BiRuO4 [C2] | r²SCAN+rVV10 | density: 7.88 g/cm³ | energy above competing phases: 51 meV/atom | cohesive energy: 4.64 eV/atom
Mn2TeCl2 [P63/mmc] | r²SCAN+rVV10 | density: 4.37 g/cm³ | cohesive energy: 3.56 eV/atom
Pt3AgO [C2/m] | r2SCAN | density: 15.92 g/cm³ | energy above competing phases: 50 meV/atom | states at Fermi level: 0.75 per eV per atom
FeHfNS2 [P-3m1] | r²SCAN+rVV10 | density: 6.43 g/cm³ | energy above competing phases: 92 meV/atom | cohesive energy: 5.73 eV/atom | states at Fermi level: 0.06 per eV per atom
AlCrO3 [R-3] | r²SCAN+U | density: 4.63 g/cm³ | energy above competing phases: 12 meV/atom
U2Nb [P6/mmm], spin-restricted | r2SCAN | density: 16.56 g/cm³ | cohesive energy: 5.77 eV/atom | states at Fermi level: 1.344 per eV per atom
TiPtCu2 [Pmn21] | r2SCAN | density: 11.42 g/cm³ | energy above competing phases: 16 meV/atom | cohesive energy: 5.03 eV/atom | states at Fermi level: 0.56 per eV per atom
Ta7C [P-1] | r2SCAN | density: 16.01 g/cm³ | energy above competing phases: 52 meV/atom | cohesive energy: 8.13 eV/atom | states at Fermi level: 0.89 per eV per atom
LaMg3InAs4 [Pnma] | r²SCAN+rVV10 | density: 4.39 g/cm³ | energy above competing phases: 58 meV/atom | cohesive energy: 3.59 eV/atom
Cu2CoSe3 [C2] | r²SCAN+rVV10 | density: 6.69 g/cm³ | energy above competing phases: 38 meV/atom | cohesive energy: 3.81 eV/atom | states at Fermi level: 0.39 per eV per atom
Sn3Se5 [R-3m] | r²SCAN+rVV10 | density: 5.97 g/cm³ | energy above competing phases: 24 meV/atom | cohesive energy: 3.42 eV/atom | states at Fermi level: 0.25 per eV per atom
La3ScO6 [P21/m], spin-restricted | r²SCAN+U | density: 6.16 g/cm³